Computed values

Mg4IrRh3 [R-3m], neutral Ir-on-Mg antisite (next to 3 Ir and 5 Rh), 32-atom cell | r2SCAN+SOC | density of electronic states g(E) within roughly 0.4 eV on either side of the Fermi level 0.649 states/eV per atom
TaCoAl2 [P4/mmm] | r2SCAN | density of electronic states g(E) within roughly 0.4 eV on either side of the Fermi level 0.422 states/eV per atom
Au4CuInSn6 intermetallic [P1] | r2SCAN+SOC | density of electronic states g(E) within roughly 0.4 eV on either side of the Fermi level 0.371 states/eV per atom
iron gallium germanide Fe5GaGe2 [I4/mmm], neutral vacant iron site (VFe) (next to 8 Fe), 32-atom cell | r2SCAN | density of electronic states g(E) within roughly 0.4 eV on either side of the Fermi level 0.796 states/eV per atom | near-EF spin polarization -55.63 % | net spin magnetic moment per cell 41.02 μB | maximum spin magnetic moment on a single atom 2.687 μB
ordered Si0.5Ge0.25Sn0.25 [Imm2], bismuth substituting for tin (BiSn), 1 in 8 | r2SCAN | density of electronic states g(E) within roughly 0.4 eV on either side of the Fermi level 0.167 states/eV per atom
TaNi3Pd3Al intermetallic [Fmm2] | PBEsol | density of electronic states g(E) within roughly 0.4 eV on either side of the Fermi level 0.289 states/eV per atom | energy of mixing ΔE_mix (reference states: TaPd6Al and TaNi6Al, both in space group P4/mmm) 46.29 meV atom⁻¹
barium ruthenium oxide BaRu2O8 [P-1], nitrogen substituting for oxygen (NO) (site 3 of 3), 1 in 24 | GAM | density of electronic states g(E) within roughly 0.4 eV on either side of the Fermi level 0.470 states/eV per atom | near-EF spin polarization 60.41 % | net spin magnetic moment per cell 5 μB | maximum spin magnetic moment on a single atom 0.546 μB
MnFePdNi intermetallic [Cm] | PBEsol | density of electronic states g(E) within roughly 0.4 eV on either side of the Fermi level 1.380 states/eV per atom | maximum spin magnetic moment on a single atom 2.116 μB